DFT results

formula & symmetry & theory & remark & energy of mixing ΔE_mix (reference states: CaF2 and HgF2, both in space group Fm-3m) [meV atom⁻¹] \\
\hline
CaHg3F8 & Pm-3m & DFT-HSE06 & doubtful: it includes the strain energy of another functional's geometry & 0.163 \\